Calculated properties

Task: estimate the LDA (VWN) result for LaZn3Si2 (P6/mmm).
Answer: computed band gap 0.0 eV

Task: estimate the PET-OMAD-S (machine-learned potential) result for KNbSe2 (P63/mmc) (-1% biaxial strain in the (0001) plane) (remark: without LO-TO splitting).
Answer: highest zone-center phonon frequency 305 cm⁻¹